formula; system; theory; C 2p contribution to the orbital from which the electron is removed in vertical ionisation [%]; Nb 4d contribution to the orbital from which the electron is removed in vertical ionisation [%]; H 1s contribution to the orbital from which the electron is removed in vertical ionisation [%]; Cl 3p contribution to the orbital from which the electron is removed in vertical ionisation [%]; rms radius of the hole orbital for vertical ionization [Å]
gaseous Nb(tBu)Cl4; name: (tert-butyl)tetrachloroniobium; ωB97M-V//ωB97X-D3(BJ); 46; 22; 14; 12; 2.0